DFT results

trigonal Bi4As2Se3 (No. 164), (0001) surface, outermost layer Se, subsurface Bi, from the bulk band edges
functional: r2SCAN+rVV10
electron affinity: 5.07 eV

tetragonal CaScS2F (No. 129), (111) surface, outermost layer Ca, subsurface S, from the bulk band edges
functional: hybrid DFT (HSE06)
electron affinity: 4.62 eV

GdBiO4 (C2/c), (010) surface, ending in 2 O over Gd, from the bulk band edges
functional: DFT (r2SCAN)
electron affinity: 6.58 eV

triclinic CuP15 (No. 2), (1-10) surface, outermost layer P, subsurface P, P, 2 P, P and P, from the bulk band edges
functional: r2SCAN+rVV10
electron affinity: 4.27 eV

Sr6ZrO8 (Fm-3m), (210) surface, ending in O over Sr2ZrO2, from the bulk band edges
functional: hybrid DFT (HSE06)
electron affinity: 0.24 eV

hexagonal Al5C3N (No. 194), (0001) surface, outermost layer AlN, subsurface Al, from the bulk band edges
functional: hybrid DFT (HSE06)
electron affinity: 2.85 eV

monoclinic ZnGeAsP (No. 9), (010) surface, outermost layer ZnGeAsP, subsurface ZnGeAsP, from the bulk band edges
functional: hybrid DFT (HSE06)
electron affinity: 3.82 eV

Ba3SrRu2O9 (C2/c), (010) surface, ending in 2 Ba (out of Ba2Ru2) over 2 O, 2 O, 2 Ru (out of Ba2Ru2) and 4 O, from the bulk band edges
functional: DFT (r2SCAN)
electron affinity: 1.93 eV

chalcopyrite-type BeSiP2, (110) surface, outermost layer BeSiP2, subsurface BeSiP2, from the bulk band edges
functional: DFT (r2SCAN)
electron affinity: 4.30 eV

monoclinic Sr3PdIrO6 (No. 15), (110) surface, outermost layer O, subsurface Sr, from the bulk band edges
functional: hybrid DFT (HSE06)
electron affinity: 2.50 eV

BeGeN2 (Pna21), (110) surface, ending in GeN over GeN and BeN, from the bulk band edges
functional: DFT (r2SCAN)
electron affinity: 2.38 eV

monoclinic ordered Ga0.75Al0.25N (No. 8), (11-1) surface, outermost layer GaAlN2, subsurface Ga2N2, from the bulk band edges
functional: DFT (r2SCAN)
electron affinity: 3.08 eV